{"formula": "GeSbTe3", "case": "Pb at the Sb position in a sheet, 1-in-8 replacement", "xc": "v2-sregTM", "work function [eV]": 5.03}
{"formula": "MgS2O7", "sg": "P-1", "case": "Sb at the Mg position (site 1 of 2), doped with 16.7% antimony", "xc": "HSE", "calculated widest gap near the Fermi level [eV]": 3.063, "calculated gap between filled and empty levels [eV]": 2.384, "net spin moment of the cell [μB]": 1, "largest spin moment on one atom [μB]": 0.299}
{"formula": "Sc2Rh4Pt2B", "sg": "I4/mmm", "case": "(101) surface, 18.4 Å film", "xc": "r²SCAN", "surface energy [J/m²]": 2.20}
{"formula": "Ba3Mg4Zn4", "sg": "I-42m", "xc": "HISS", "density of states within about 0.4 eV of the Fermi level [states/eV per atom]": 0.708}
{"formula": "MoSSe", "case": "P at the S position in a sheet, 1-in-12 replacement", "xc": "r2SCAN+D3(BJ)-ATM", "substitution energy [eV]": 2.02}
{"formula": "AuIn2", "sg": "Fm-3m", "case": "(311) surface, 5.9 Å film", "xc": "GGA-PBEsol", "surface energy [J/m²]": 0.87}
{"formula": "Ni2InSn", "sg": "Pmm2", "case": "neutral antisite Sn on the In sublattice (next to 1 In, 6 Ni and 2 Sn), 24-atom simulation cell, with respect to the elemental phases", "xc": "MS1", "remark": "doubtful: it includes the strain energy of another functional's geometry", "defect formation energy [eV]": -0.11}
{"formula": "Mg4La2PtPd", "sg": "Amm2", "case": "(010) surface, 6.4 Å film", "xc": "WC", "density of states within about 0.2 eV of the Fermi level [states/eV per atom]": 0.725}
{"formula": "KZn4Bi3", "sg": "R-3m", "xc": "r²SCAN", "density of states within about 0.4 eV of the Fermi level [states/eV per atom]": 0.161}
{"formula": "Cs2NaLiTeSe", "sg": "I2_12_12_1", "xc": "GGA-PBEsol", "hole mass (harmonic mean over directions) [m_e]": 0.888, "shear modulus (Hill average) [GPa]": 8.88, "Young's modulus (Hill average) [GPa]": 22.85, "highest zone-centre vibration of the computed cell [cm⁻¹]": 272.2, "energy of mixing from Cs2NaLiTe2 and Cs2NaLiSe2 in the P-4m2 structure [meV/atom]": 10.45, "Poisson's ratio (Hill average)": 0.286}
{"formula": "VRh2Pt", "sg": "Ama2", "case": "neutral vacancy on the Rh sublattice (next to 2 Pt, 6 Rh and 4 V), 32-atom simulation cell, with respect to the elemental phases", "xc": "GGA-PBEsol", "defect formation energy [eV]": 2.41}
{"formula": "Ti4TaNbP2", "sg": "Amm2", "xc": "HSE", "calculated band gap [eV]": 0.00}
{"formula": "CaYAgAl(110) surface", "sg": "F-43m", "case": "slab thickness = 5.1 Å", "xc": "GGA-PBEsol", "density of states within about 0.2 eV of the Fermi level [states/eV per atom]": 0.852}
{"formula": "V2Pd5", "sg": "C2/c", "xc": "r²SCAN", "volume [Å³ per atom]": 14.6}
{"formula": "InAlBP3", "sg": "Imm2", "case": "(010) surface, 5.5 Å film", "xc": "TASK", "calculated band gap [eV]": 0.00}
{"formula": "BaIrNiZn", "sg": "R3m", "xc": "GGA-PBEsol", "bulk modulus [GPa]": 79}